Calculated properties

Si₃Ge₂Sn [Imm2, No. 44] by PET-MAD-S 1.6 (machine-learned potential) -> E_f 0.08 eV atom⁻¹
ScGe₂SbS₅ [P3m1, No. 156], isolated sheet, layer number N = 1 by r²SCAN (remark: doubtful) -> VBM depth below vacuum 6.49 eV
AlScN₂ (1 1 0) surface [P4/mmm, No. 123], 4.3-Å-thick slab by LDA -> VBM depth below vacuum 3.77 eV
Ni₂Fe₃ (1 1 0) surface [I4/mmm, No. 139], 5.3-Å-thick slab by GGA-PBE -> work function φ 4.54 eV
HfSiC2 [P1], N substituting for C (site 6 of 8), 1 in 16 by LDA (remark: doubtful: it includes the strain energy of another functional's geometry) -> substitution energy -3.16 eV
zinc-blende AlP [F-43m], (110) surface, 7.8 Å film by MS2 -> conduction band minimum below the vacuum level 4.27 eV
A-type yttrium oxide (11-20) surface [P-3m1, No. 164], 5.5-Å-thick slab by HSE06@PBE -> VBM depth below vacuum 5.10 eV
NiAs-type NiTe [P63/mmc], (10-10) surface, 3.4 Å film by PET-OMat-S (machine-learned potential) -> surface energy 0.46 J m-2